With r2SCAN, we obtain for IrZr$_2$Si$_2$ in P4/mbm a ρλ along the worst axis of 43.2 ×10⁻¹⁶ Ω m².
Calculations on Ir$_2$NiCa$_2$ in Immm with r2SCAN yield an interband ε$_2$ at 0.5 eV of 8.8, an interband ε$_2$ at 0.75 eV of 16, an interband ε$_2$ at 1 eV of 17, an interband ε$_2$ at 1.25 eV of 16, an interband ε$_2$ at 1.5 eV of 14 and an interband ε$_2$ at 2 eV of 12.
With r2SCAN, we obtain for CuRh$_2$Mg$_3$ in P4/mmm a mean Mg Bader volume of 5.3 Å³, a mean Rh Bader volume of 25.5 Å³ and a mean Cu Bader volume of 22.1 Å³.
Calculations on C$_{30}$H$_{24}$MnN$_4$O$_8$ in P-1 with r²SCAN+rVV10 yield a net magnetization of 0.090 T.
Calculations on Y6Ir2Te3Se in C2/m with r²SCAN+rVV10 yield a stiffness coefficient c$_{44}$ of 59.6 GPa, a stiffness coefficient c$_{55}$ of 35.8 GPa, a stiffness coefficient c$_{66}$ of 30.8 GPa, a stiffness coefficient c$_{15}$ of 7.1 GPa, a stiffness coefficient c$_{25}$ of -7.4 GPa and a stiffness coefficient c$_{35}$ of -6.7 GPa.
Calculations on OsSe$_2$ in C2/m with HSE06 yield a calculated E$_g$^dir of 1.27 eV, a calculated electronic band gap E$_g$ with SOC included of 0.95 eV and a calculated lowest direct energy gap with spin–orbit effects of 1.15 eV.
With r2SCAN, we obtain for IrNi$_3$La$_2$ in R-3m an iridium 5d occupation number per atom of 8.0 and a centre of gravity of the occupied Ir 5d states with respect to the Fermi energy of -2.88 eV.
Calculations on AlGaZr in P-6m2 with r2SCAN yield a lightness in the CIE L*a*b* color space of 75, a CIE 1976 a* coordinate of -1, a yellowness (b*) of 2 and a CIELAB chroma C* of 3.